First-principles data

formula & symmetry & theory & result \\
\hline
Cs2Tl2CaCl6 & C2/m & r2SCAN+rVV10 & DOS-weighted average of E − E_VBM over occupied Cl 3p states -1.44 eV \\
orthorhombic SrLaAuTe2Se & Cmcm, #63 & r2SCAN+rVV10 & DOS-weighted average of E − E_VBM over occupied Te 5s states -10.69 eV; electron occupation of the 5p subshell per tellurium atom 4.8; DOS-weighted average of E − E_VBM over occupied Te 5p states -2.13 eV; electron occupation of the 4p subshell per selenium atom 4.9; DOS-weighted average of E − E_VBM over occupied Se 4p states -2.93 eV \\
orthorhombic CsCeBr4 & Cmcm, #63 & r2SCAN+U & DOS-weighted average of E − E_VBM over occupied Br 4p states -2.08 eV \\
inverse spinel nickel indium sulfide & Imma, #74 & r²SCAN & DOS-weighted average of E − E_VBM over occupied S 3p states -2.78 eV \\
rhombohedral NaTlIBr & R3m, #160 & r2SCAN+rVV10 & DOS-weighted average of E − E_VBM over occupied Br 4p states -1.83 eV \\
tetragonal RbAg2PSe4 & I-42m, #121 & r2SCAN+rVV10 & DOS-weighted average of E − E_VBM over occupied Se 4p states -3.20 eV \\
rhombohedral KNdTe2 & R-3m, #166 & r2SCAN+rVV10 & DOS-weighted average of E − E_VBM over occupied Te 5p states -1.53 eV \\
orthorhombic CsZnUTe3 & Cmcm, #63 & r2SCAN+rVV10 & DOS-weighted average of E − E_VBM over occupied U 5f states -0.32 eV; electron occupation of the 5s subshell per tellurium atom 1.7; DOS-weighted average of E − E_VBM over occupied Te 5s states -11.72 eV; electron occupation of the 5p subshell per tellurium atom 4.7; DOS-weighted average of E − E_VBM over occupied Te 5p states -3.07 eV \\
Cs2ZrBr5Cl & I4mm & r2SCAN+rVV10 & DOS-weighted average of E − E_VBM over occupied Cl 3p states -2.02 eV \\
KCeGeSe4 & P21 & r2SCAN+rVV10 & DOS-weighted average of E − E_VBM over occupied Ge 4s states -10.30 eV; electron occupation of the 4p subshell per germanium atom 2.3; electron occupation of the 4p subshell per selenium atom 4.6; DOS-weighted average of E − E_VBM over occupied Se 4p states -2.76 eV \\
triclinic C6H16Cl2P2Sn & P-1, #2 & r2SCAN+rVV10 & DOS-weighted average of E − E_VBM over occupied H 1s states -5.56 eV; electron occupation of the 3p subshell per chlorine atom 5.6; DOS-weighted average of E − E_VBM over occupied Cl 3p states -1.73 eV \\
orthorhombic Rb2Au2ZrSe4 & C222, #21 & r2SCAN+rVV10 & DOS-weighted average of E − E_VBM over occupied Se 4p states -2.60 eV \\
monoclinic ordered NaGaTe1.5S0.5 & C2, #5 & r2SCAN+rVV10 & DOS-weighted average of E − E_VBM over occupied Te 5p states -1.67 eV; electron occupation of the 3p subshell per sulfur atom 4.8; DOS-weighted average of E − E_VBM over occupied S 3p states -2.58 eV \\
triclinic AsBr5Cl6 & P-1, #2 & r2SCAN+rVV10 & DOS-weighted average of E − E_VBM over occupied Cl 3p states -2.11 eV \\
rhombohedral CdGa4P4S & R3m, #160 & r²SCAN & DOS-weighted average of E − E_VBM over occupied P 3p states -2.91 eV; electron occupation of the 3p subshell per sulfur atom 5.0; DOS-weighted average of E − E_VBM over occupied S 3p states -3.03 eV \\
monoclinic Tl5At2Br3 & C2/m, #12 & r2SCAN+rVV10 & DOS-weighted average of E − E_VBM over occupied Br 4p states -2.23 eV \\